We ran DFT-PBEsol on rhombohedral Al4C3 (R-3m) (+0.75% biaxial strain in the (11-20) plane) and found that its calculated E_g^dir is 1.910 eV.

We ran DFT-HSE06 on L21 AlRu2Nb (+0.5% (001) biaxial strain) (remark: doubtful) and found that its calculated E_gap is 0.3 eV.

When CsRbHgTe (F-43m) is calculated with TASK, the onset energy of strong light absorption (abs. coeff. 10/μm) is 3.405 eV, the reflectance at 589 nm is 13.23 %, the real refractive index (589 nm) is 2.144, the k at 589 nm is 0.000, the real refractive index (193 nm) is 2.034 and the k at 193 nm is 0.388.

When TaMo5 (P-3m1) is calculated with DFT-r2SCAN, the unit cell dimension a is 4.493 Å, the unit-cell parameter c is 5.481 Å, the ρ_calc is 11.45 g cm⁻³ and the mean NN distance is 2.733 Å.

When CdCu2GeSSe3 (Cm) (at 2 GPa) is calculated with PET-MAD-S 1.6 (machine-learned potential), the mean atomic volume is 22 Å³ per atom.

When AlCoMnTa (F-43m) (at 3 GPa) is calculated with GW (G₀W₀@HSE06), the calculated E_g^dir is 0.805 eV.

We ran DFT-PBEsol on B4N2AsP (Pm) (at 3 GPa) and found that its near-Fermi-level density of states (DOS, window half-width ≈ 0.2 eV) is 0.040 states/eV per atom.

When Sn2Zn2P3Sb (C2) is calculated with PBEsol+D3(BJ), the formation energy from the elements is -0.1 eV per atom.

We ran DFT-HSE06 on Ga2ZnSiN4 (Pmm2) and found that its calculated E_g^dir is 2.511 eV.

When GeSiC2 (P-4m2) (at 5 GPa) is calculated with r2SCAN0, the calculated E_gap is 3.2 eV.

We ran r2SCAN+D3(BJ) on Sb2AsS2 (C2/m) and found that its unit cell dimension a is 10.87 Å, its unit-cell edge length b is 3.945 Å, its unit-cell parameter c is 12.53 Å, its ρ_calc is 5.199 g cm⁻³, its mean NN distance is 2.459 Å and its cell angle beta (conventional cell) is 114.5 degrees. Experiment gives Sb2AsS2 (C2/m) a density of 5.21 g/cm³ (paakkonenite).

We ran DFT-HSE06 on Ta2N (P63/mmc) and found that its lowest optical-branch frequency at the BZ center (negative for an imaginary mode) is 33.87 cm-1.

When Al4CO4 (Cmc21) (under biaxial strain of +1% in the (001) plane, other dimensions fixed) is calculated with DFT-HSE06, the calculated E_gap is 5.1 eV.

We ran DFT-PBEsol on In2Cu2Co (P3m1) (keeping the CoAu2In2 lattice) and found that its near-Fermi-level density of states (DOS, window half-width ≈ 0.2 eV) is 0.906 states/eV per atom, its spin polarisation near the Fermi level is -49.22 % and its largest atomic spin magnetic moment is 1.061 Bohr magnetons.

We ran DFT-r2SCAN on SnCuNb4 (I422) and found that its formation energy from the elements is 0.0 eV per atom.

We ran DFT-HSE06 on Ru7Mo (Cmm2) and found that its formation energy from the elements is 0.0 eV per atom.